Simulation summary

We ran PET-OMat-S (machine-learned potential) on KEuNi2As2 [P-3m1, no. 164] and found that its bulk modulus is 49 GPa.
We ran PET-OMat-S (machine-learned potential) on CaZrPt4 [F-43m] and found that its bulk modulus is 167 GPa.
When w-boron nitride [P63mc, no. 186] is calculated with DFT (PBE), the bulk modulus is 375 GPa. Experiment gives it a bulk modulus of 400 GPa (wurtzite, 300 K).
We ran PET-MAD-S 1.6 (machine-learned potential) on AlGa2SbAs2 [P3m1, no. 156] and found that its bulk modulus is 60 GPa.
When rock-salt hafnium(III) nitride is calculated with PET-OMat-S (machine-learned potential), the bulk modulus is 255 GPa. Measurements on it find a bulk modulus of 306 GPa (rock salt, from single-crystal elastic constants).
When Mg2PbPBr3 [P4/mmm, no. 123] is calculated with PET-OMAD-S (machine-learned potential), the bulk modulus is 43 GPa.
When GaBN2 [P3m1, no. 156] is calculated with MACE-MPA-0 (machine-learned potential), the bulk modulus is 234 GPa.
We ran DFT (r2SCAN) on Sn2PbSi5 [P-42m] and found that its bulk modulus is 66 GPa.
When SbZn3 [Pm-3m] (on the lattice of TiZn3) is calculated with DFT (LDA), the bulk modulus is 239 GPa.
When CdZnSiTe4 [Aem2] is calculated with PET-OMat-S (machine-learned potential), the bulk modulus is 25 GPa.
We ran PET-OMat-S (machine-learned potential) on In2VCS [P-6m2, no. 187] and found that its bulk modulus is 75 GPa.
When CuH2 [P42/mnm, no. 136] is calculated with PET-MAD-S 1.6 (machine-learned potential), the bulk modulus is 97 GPa.
We ran PET-MAD-S 1.6 (machine-learned potential) on Ga7As2Sb5 [R3m, no. 160] and found that its bulk modulus is 53 GPa.
When ScInGaBN4 [P2/m] is calculated with PET-OMat-S (machine-learned potential), the bulk modulus is 111 GPa.
When BiRhO2S [P4mm, no. 99] is calculated with MACE-MPA-0 (machine-learned potential), the bulk modulus is 97 GPa.
We ran SevenNet-l3i5 (machine-learned potential) on GaWN2 [P63/mmc, no. 194] and found that its bulk modulus is 450 GPa.
When YScGaN3 [P3m1, no. 156] is calculated with DFT (PBE), the bulk modulus is 179 GPa.
We ran Stillinger-Weber (force field) on HgZnS2 [P3m1, no. 156] and found that its bulk modulus is 87 GPa.
When ScZr3Al12 [P4mm, no. 99] is calculated with MACE-MPA-0 (machine-learned potential), the bulk modulus is 106 GPa.
We ran MACE-MPA-0 (machine-learned potential) on Ag2Co7Sn3 [P3m1, no. 156] and found that its bulk modulus is 110 GPa.
When MgCuH3F [Amm2, no. 38] is calculated with PET-MAD-S 1.6 (machine-learned potential), the bulk modulus is 48 GPa.
When Ag3CuAl8 [C222] is calculated with MACE-MPA-0 (machine-learned potential), the bulk modulus is 86 GPa.
When TiTaO4 [I-4m2] is calculated with MACE-MPA-0 (machine-learned potential), the bulk modulus is 124 GPa.
We ran PBE+D3(BJ) on InGaAlP3 [Imm2, no. 44] and found that its bulk modulus is 78 GPa.